{"compound": "vitreous GeS2", "system": "reaction S-S + HBr → S-Br + H-S of one molecule with one S-S bond, at one 2.06 Å bond picked as typical, with the attacked S bonded to 2 S, and the leaving S to 1 S and 1 Ge at an angle of 96° to the bond, before the molecule comes", "method": "r²SCAN+rVV10", "remark": "a learned potential made the glass", "net atomic charge on the attacked S (Bader) [e]": 0.02, "Bader charge of the leaving sulfur [e]": -0.35}